crystal  system  method  remark  ΔE_elec of reaction [eV]  Gibbs free energy change at 200 °C for gaseous reactants and products each at 1 bar [eV]  Gibbs free energy change at 300 °C for gaseous reactants and products each at 1 bar [eV]  Gibbs free energy change at 400 °C for gaseous reactants and products each at 1 bar [eV]
reaction RuCp2(g) + 20 H2O(g) → Ru(s) + 10 CO2(g) + 25 H2(g)  -  RPBE//rev-vdW-DF2  this method missed its lab check, putting depositions too far uphill  7.19  -4.16  -5.62  -7.15
reaction MoO2Cl2(g) + 3 SiH4(g) → Mo(s) + SiCl2(g) + 2 SiO(g) + 6 H2(g)  -  r²SCAN+rVV10//rev-vdW-DF2  this method missed its lab check, putting depositions too far uphill  3.91  0.64  0.02  -0.61
reaction Ir(cod)Cp(g) + 26 H2O(g) → Ir(s) + 13 CO2(g) + 69/2 H2(g)  cod: 1,5-cyclooctadiene  r²SCAN+rVV10//rev-vdW-DF2  this method missed its lab check, putting depositions too far uphill  14.17  -2.57  -4.79  -7.11
reaction Rh(acac)(CO)2(g) + 19/4 O2(g) → Rh(s) + 3 CO2(g) + 4 CO(g) + 7/2 H2O(g)  acac: acetylacetonate  rev-vdW-DF2  this method missed its lab check, putting depositions too far uphill  -15.81  -19.23  -19.90  -20.57
reaction Sc(N(CH3)2)3(g) + 3 Al(C2H5)3(g) → Al3Sc(s) + 3 CH3NCH2(g) + 9 C2H4(g) + 6 H2(g)  -  r²SCAN+rVV10//rev-vdW-DF2  this method missed its lab check, putting depositions too far uphill  11.88  1.52  -0.28  -2.07
reaction Ni(PF3)4(g) + SiHCl3(g) + H2(g) → NiSi(s) + 4 PF3(g) + 3 HCl(g)  -  RPBE//rev-vdW-DF2  this method missed its lab check, putting depositions too far uphill  2.66  -0.51  -1.11  -1.70